HSE06 predicts that interstitial ruthenium in HfSiO<sub>4</sub> (hafnium silicate) (space group I4<sub>1</sub>/amd) (remark: a lower state may be missing; less sure for a partly filled d or f shell; the host's gap may be too narrow; this method missed its lab check) has a (4+/3+) defect level above the top of the valence band of 0.46 eV, a (4+/3+) defect level below the bottom of the conduction band of 6.76 eV, a (3+/2+) defect level above the top of the valence band of 1.68 eV, a (3+/2+) defect level below the bottom of the conduction band of 5.53 eV, a (2+/+) defect level above the top of the valence band of 3.99 eV and a (2+/+) defect level below the bottom of the conduction band of 3.23 eV.
one-shot HSE06 on r2SCAN+rVV10 orbitals and geometries gives a free-standing (101) film of 5 cation layers cut from tetragonal (P42/nmc) HfO2 (indexed on a 3.6 × 3.6 × 5.2 Å cell, with 6 H2O taken up on each face per 45 Å² cell) (remark: not checked against measurements; some molecules are loosely bound and turn easily; sensitive to the arrangement of H) an IP − IP_bare (each from the bulk valence band edge and averaged over both faces) of -2.03 eV.
PBEsol gives interstitial carbon in delta-titanium nitride (in the lowest form on its migration path) (remark: not checked against measurements) a lowest principal elastic dipole moment (positive sign: defect expands the lattice) of 13.1 eV, a second-largest principal component of the elastic dipole tensor (positive if the defect expands the lattice) of 23.9 eV and a largest principal value of the elastic dipole tensor (positive for lattice expansion) of 23.9 eV.
rev-vdW-DF2 predicts that NH at the Se site of a free-standing CdI2-type (1T) PtSe<sub>2</sub> monolayer (remark: a lower bound, as the guest's own compounds aren't counted; not checked against measurements) has an E<sub>f</sub>(q=0) under Pt-rich conditions with N and H from N<sub>2</sub> and H<sub>2</sub> gas, respectively of 0.80 eV and an E<sub>f</sub>(q=0) under Se-rich conditions with N and H from N<sub>2</sub> and H<sub>2</sub> gas, respectively of 1.24 eV.